Computed values

Task: estimate the r2SCAN+rVV10 result for the reaction N-H* + Sn(NMe2)4 → N-Sn(NMe2)3* + HNMe2 (first ligand exchange) on α-cristobalite SiO2(101) with 4.9 × 10¹⁴ NH2 groups per cm² (1.63 nm² surface cell) (remark: not checked against measurements; the surface is metastable, as it has a lower form).
Answer: pre-reaction adsorption energy, negative when bound -0.88 eV, energy of the separated products relative to the separated reactants -0.67 eV, ΔE_rxn from the separated reactants to the separated products, at the most favourable site found -0.79 eV, energy change from separated reactants to products still adsorbed on the surface -0.82 eV and desorption energy of the gaseous product 0.15 eV

Q: What does HSE06-D3(BJ)//r2SCAN+rVV10 give for the reaction Cl* + GeH4 → H* + GeH3Cl on dimerized (100) face of Si0.5Ge0.5 (2×1 reconstruction, every dimer atom singly Cl-terminated) (1.22 nm² supercell) (remark: r2SCAN+rVV10 missed its lab check on barriers; one random arrangement of the alloy)?
A: The activation energy Ea referenced to the adsorbed state is 1.35 eV and the ΔETS (vs. separated reactants) is 1.16 eV.

Q: What does HSE06 on r2SCAN+rVV10 geometries give for Al/Ce co-doped Hf0.5Zr0.5O2 (12.5/6.25 cat.%, antipolar o-phase, Pbca) with 3.12% of its O sites vacant for charge balance (zero stress, one Hf13Zr13Al4Ce2O62 special quasirandom structure (SQS)) (remark: not checked against measurements)?
A: The energy difference from the polar Pca2_1 phase, E − E(Pca2_1) is 7.6 meV per formula unit.

Task: estimate the PBEsol at r2SCAN's lattice result for carbon at the silicon position complexed with carbon at the silicon position in β-Si3N4 (charge -2, Cs symmetry, local vibrational mode: the 2nd highest of 3 found about its light atoms, in a phonon gap) (remark: its lab check passed, but had no case like this; further local modes may be missing).
Answer: harmonic vibrational frequency (84-site supercell, single k-point) 768 cm⁻¹

Q: What does DFT (LDA) give for a TiO2/SiO2 superlattice (anatase structure, (001) orientation) (alternating layers 1 and 1 cation planes thick, no external stress, I-4m2 structure, ideal anatase setting with a ≤ b) (remark: not checked against measurements)?
A: The lattice constant a is 3.568 Å, the cell length b is 3.568 Å, the c-axis lattice constant is 9.267 Å and the cell volume per formula unit is 29.49 Å^3.

Task: estimate the DFT (r2SCAN) result for the superlattice extrinsic stacking fault on (1 1 1) with displacement vector 1/3[-1 -1 2] on each of two planes in L12 Al3Li (remark: not checked against measurements).
Answer: stacking fault energy 0.094 J/m²

Q: What does DFT (r2SCAN) give for polar orthorhombic HfO2 (space group 29) with cation-site Yb at 6.25% and compensating O vacancies on 1.56% of the O sublattice (fully relaxed, one Hf30Yb2O63 special quasirandom structure (SQS), single-domain, x_1 along the long axis and x_3 along P, with P referenced to fluorite) (remark: not checked against measurements)?
A: The e33 is -1.17 C/m2, the e31 is -1.57 C/m2, the e32 is -1.36 C/m2, the e15 is -0.24 C/m2 and the e24 is 0.60 C/m2.

Q: What does RPBE ΔSCF on r2SCAN+rVV10 geometries give for an O atom (bonded to C, and to 2 Mo of the surface) of intact adsorbed HCOOH on O(2×1)/Mo(110) with threefold-hollow adsorption at θ_O = 0.5 (surface concentration Γ = 0.89 nm⁻²) (remark: not checked against measurements; at best metastable, as a reacted form is lower)?
A: The O 1s binding energy shift relative to O bonded to C in gas-phase HCOOH (work function of the adsorbate-free surface added) is -1.13 eV.

Q: What does harmonic transition-state theory on RPBE//rev-vdW-DF2 give for BCl2* dissociation to BCl* + Cl* at the (110) surface of tungsten?
A: The log10 kf(200 °C) in s⁻¹ is 12.5, the log10 kf(300 °C) in s⁻¹ is 12.6, the log10 kf(400 °C) in s⁻¹ is 12.7 and the log10 of the backward rate constant in site⁻¹ s⁻¹ at 300 °C and unit coverages is 0.7.

Q: What does PBE0-D3(BJ)/SMD//B3LYP-D4 give for the Si-O hydrolysis step in acidic wet etching of SiO2 (modeled by the Si(OH)3-OSi(OH)3 cluster) with aqueous H3O⁺ (4 added explicit waters, c(etchant) = 1 mol/L, along the associative path) (remark: this method missed its lab check; in ωB97M-V/SMD it lies below a neighboring minimum, so is no barrier from that side; a structure keeps a stray imaginary mode; probably too high, as the hydronium must stay beside the bond)?
A: The ΔG(TS3, H transfer) vs. separated reactants at 25 °C is 72.8 kJ/mol.

Task: estimate the ωB97M-V//ωB97X-D3(BJ) result for the gas-phase dissociation RuMeCl2 → RuCl2 + CH3 (remark: not checked against measurements).
Answer: bond cleavage energy at 0 K 1.84 eV

Task: estimate the HSE06 (relaxed in HSE06) result for O interstitial in amorphous In-Zn-O (In:Zn = 1:1) (Fermi level at the conduction band edge, relative to ½O2) (remark: a learned potential made the glass; not checked against measurements, and a related check on crystals missed).
Answer: root-mean-square deviation of the formation energy from its site average, charge -1 0.16 eV and root-mean-square deviation of the formation energy from its site average, charge -2 0.25 eV

Q: What does RPBE ΔSCF on r2SCAN+rVV10 geometries give for a C atom (in CH3O; bonded to 3 H and O) of reacted HCHO (turned into CH3O (with H from the slab, on Ru)) on H/Ru(0001) (1 ML, fcc hollow) (surface concentration Γ = 0.99 nm⁻²) (remark: other products may be lower)?
A: The C 1s BE (vs. EF, one-point calibration to experiment) is 285.99 eV.

Q: What does DFT (r2SCAN) give for an In atom (neighbours O at 2.08, 2.13, 2.13 and 2.13 Å; H at 1.83 Å; nearest metal In at 3.07 Å; 1.83 Å from the defect) at an O vacancy holding one H (charge +1; as H on metal; the missing O was bonded to 3 In; nearest metals In at 2.0 Å, In at 2.3 Å, In at 2.4 Å, In at 3.1 Å and In at 3.6 Å) in amorphous multicomponent oxide with In, Ga and Zn cations in a mole ratio of 10:1:1 (remark: not checked against measurements; a learned potential made the glass; without the cell's charged background, about 0.2 eV higher per unit of positive charge; with the core hole its sign may differ)?
A: The initial-state chemical shift of the In 1s binding energy from its mean in the defect-free film is 0.32 eV and the In 1s BE shift (initial state only, same atom, defective minus pristine) is 0.28 eV.

Q: What does RPBE//rev-vdW-DF2 give for the reaction Al(C2H5)2* + TaI5* → Al(C2H5)2I* + TaI4* on the Al-terminated Al3Ta(110) surface (remark: a lower minimum lies just before the saddle; further bonds break past the saddle)?
A: The barrier height from the separately adsorbed reactants is 0.14 eV.

Q: What does r2SCAN molecular dynamics give for one impact of a neutral 5 eV Ar atom on graphite cut parallel to the (0001) plane (angle to normal: 60°, impact parameters: 1.62 Å and 0.99 Å (two top-layer C atoms), slab temperature: 0 K) (remark: the total energy wasn't well conserved; the error in the total energy is over a tenth of the energy lost; one trajectory, not a mean)?
A: The kinetic energy of the retained atoms at the end of the 239 fs run is 1.00 eV, the end-of-run PE gain (after 239 fs) is 0.10 eV and the energy lost to the surrounding solid (modeled as damping) by the end of the simulation at 239 fs is 0.35 eV.

Task: estimate the r2SCAN+rVV10 result for the etch step (*Si)SiHCl2 → *SiH + SiCl2(g) (SiCl2 leaving) on (111)-oriented silicon in which every top surface atom carries one H atom (1.15 nm² surface cell) (remark: this method missed its lab check on barriers).
Answer: reaction barrier height 1.97 eV, reverse barrier from the adsorbed products 0.33 eV and overall activation barrier including desorption (largest uphill energy difference from any state to a later one) 1.99 eV

Task: estimate the ωB97M-V/SMD//B3LYP-D4 result for Hf–N bond breaking by acid (H3O⁺) hydrolysis at an oxidized hafnium nitride surface in water (cluster model: Hf(OH)3-NH2) (hydrolysis reaction, 3 additional explicit waters, etchant concentration 1 mol/L) (remark: this method missed its lab check; the metal has fewer neighbors than in many solids, so may react far more easily than its film; the metal may hold too few waters; ωB97M-V's barriers on metals are below measured ones).
Answer: activation free energy at 25 °C (largest rise from the reactants or any earlier minimum) 52.4 kJ/mol and log10(k_Eyring/s⁻¹) per bond at 25 °C with 1 mol/L etchant 3.6

Q: What does DFT-PBEsol give for wurtzite GaN doped with 33.3% Sc on the cation sites ((0001) thin film, +3% epitaxial strain, one Ga32Sc16N48 SQS supercell, lowest unconstrained path found for ferroelectric switching of 48 f.u.) (remark: not checked against measurements)?
A: The activation barrier for ferroelectric switching is 59.2 meV per formula unit.

Q: What does ωB97M-V//ωB97X-D3(BJ) give for the dipolar dissociation (DD) channel e⁻ + MoHF2 → H⁻ + [MoF2]⁺ + e⁻ (gas phase) (remark: not checked against measurements)?
A: The minimum energy thermochemically required for the reaction at 0 K is 10.62 eV.

Task: estimate the scalar-relativistic r2SCAN result for an isolated pair of neutral F and In atoms (lowest electronic state found).
Answer: energy difference ΔE between the second-lowest and lowest electronic configurations found at a separation of 0.45 Å 0.92 eV, energy difference ΔE between the second-lowest and lowest electronic configurations found at a separation of 1 Å 0.55 eV and energy difference ΔE between the second-lowest and lowest electronic configurations found at a separation of 1.1 Å 0.51 eV

Q: What does harmonic transition-state theory on RPBE//rev-vdW-DF2 give for the reaction Ni(acac)2* + H* → Ni(acac)* + Hacac* on Ni/Si-terminated NiSi(111) (Hacac: acetylacetone (enol), acac: acetylacetonate) (remark: an adsorbed state has a lower form, perhaps behind a barrier; only an estimate, as no saddle converged)?
A: The log10 of the forward rate constant in s⁻¹ at 200 °C, per site at unit coverages is 4.5, the log10 of the forward rate constant in s⁻¹ at 300 °C, per site at unit coverages is 5.8 and the log10 of the forward rate constant in s⁻¹ at 400 °C, per site at unit coverages is 6.8.

Task: estimate the ωB97X-D3(BJ) result for gaseous Ru(allyl)Br(CO)3 (name: (allyl)bromotricarbonylruthenium).
Answer: zero-point vibrational energy 2.716 eV

Q: What does DFT (r2SCAN) give for the ISF lying in the (111) plane of Ir in Fm-3m (εxx = εyy = −2%, with x and y in the plane) (remark: not checked against measurements)?
A: The planar fault energy is 449 mJ/m².